| Formula | Symmetry | System | Theory | Remark | Formation energy E_f [eV] |
|---|---|---|---|---|---|
| Ge3Si3N8 | Imm2 | neutral Ge(Si) (6-fold site), 28-atom supercell, referenced to the pure elements | PET-OMat-S (machine-learned potential) | - | 2.58 |
| Ti3SnS8 | P-3m1 | neutral Sn-on-S antisite (next to 3 Ti), 36-atom cell, from the pure elements | r²SCAN+rVV10 | doubtful: it includes the strain energy of another functional's geometry | 1.36 |
| AlB2-type CrB2 | - | neutral V(Cr), B-rich environment, 24 atoms per supercell | PBEsol | - | -0.03 |
| Li2IrIn | F-43m | neutral V(In), 32-atom supercell, referenced to the pure elements | PET-OMAD-S (machine-learned potential) | - | 2.51 |
| Pd6Si2Ge | P3 | neutral V(Si) (site 1 of 2), 27-atom supercell, referenced to the pure elements | PBEsol | - | 3.10 |
| anti-Ruddlesden-Popper Ca4Sb2O | - | neutral Li(i), 35-atom supercell, referenced to the pure elements | PBEsol | - | 0.54 |
| Cu2InAlO4 | C2/m | neutral V(O) (next to 2 Al, 1 Cu and 1 In), biaxial ε∥ = -0.5%, (001) plane in the ordered lattice's basis, cell size 32 atoms, μi at pure-element values | MACE-MPA-0 (machine-learned potential) | - | 4.21 |
| Sn3SiO8 | R-3 | neutral V(O) (next to 3 Sn), 24-atom supercell, referenced to the pure elements | PBEsol | - | 2.91 |
| BiTaN2S | P-6m2 | neutral V(N) (4-fold site), 30-atom supercell, referenced to the pure elements | SevenNet-l3i5 (machine-learned potential) | - | 0.14 |
| h-BN-type MgO | - | neutral V(O), O-rich environment, 32 atoms per supercell | PBE | - | 6.34 |
| TiCu | P4/nmm | neutral V(Cu), in-plane strain: -1.5% biaxial, plane: (001), cell size: 32 atoms, μ_Cu at the Cu-rich limit | LDA | - | 1.31 |
| BaHfAl4 | R3m | neutral V(Hf), biaxially strained by +1% in the (111) plane, supercell of 24 atoms, pure-element chemical potentials | MACE-MPA-0 (machine-learned potential) | - | 0.20 |
| RhCuAl4 | I422 | neutral Al(Cu), 24-atom supercell, referenced to the pure elements | PBEsol | doubtful: it includes the strain energy of another functional's geometry | 0.48 |
| HfZrO4 | Pc | neutral Zr interstitial, 24-atom cell, from the pure elements | SevenNet-l3i5 (machine-learned potential) | - | 4.74 |
| Ta3Ti2C5 | C2/m | neutral V(C) (site 3 of 3), 30-atom supercell, referenced to the pure elements | LDA | doubtful: it includes the strain energy of another functional's geometry | 0.69 |
| Ge2Si | P3m1 | neutral V(Ge) (site 7 of 8), Si-rich environment, 36 atoms per supercell | PBEsol | doubtful: it includes the strain energy of another functional's geometry | 3.19 |